Calculated properties

## MoHfSe4, sheet
PET-OMAD-S (machine-learned potential) results
formation energy: -0.9 eV per atom

## ZnCuS2 in Pmc21, orthorhombic
SevenNet-l3i5 (machine-learned potential) results
formation energy: -0.4 eV per atom

## Hf2SrBaO6 in Fm-3m, cubic
PW91 results
remark: doubtful: it includes the strain energy of another functional's geometry
formation energy: -3.6 eV per atom

## In2AsSb in P3m1
DFT-PBEsol results
formation energy: -0.1 eV per atom

## La2BiNiO6 in P4/mmm
DFT-PBEsol results
formation energy: -2.0 eV per atom

## HfSi2N4 in Cc, monoclinic
SCAN results
remark: doubtful: it includes the strain energy of another functional's geometry
formation energy: -1.4 eV per atom

## rocksalt GeC in Fm-3m, cubic
r2SCAN+rVV10 results
remark: doubtful: it includes the strain energy of another functional's geometry
formation energy: 1.2 eV per atom

## LaSi2NbO8 in I-4m2, tetragonal
DFT-PBEsol results
remark: doubtful: it includes the strain energy of another functional's geometry
formation energy: -2.8 eV per atom

## Cu3Au-type Ni3Mn
r2SCAN+rVV10 results
remark: doubtful: it includes the strain energy of another functional's geometry
formation energy: -0.2 eV per atom

## Cu5In3O4 in Pm, monoclinic
DFT-PBE results
formation energy: -0.4 eV per atom

## TaNbSTe3 in P3m1, trigonal
LAK results
remark: doubtful: it includes the strain energy of another functional's geometry
formation energy: -0.6 eV per atom

## BaAl2ZrSe6 in I-42m
SevenNet-0 (machine-learned potential) results
formation energy: -1.0 eV per atom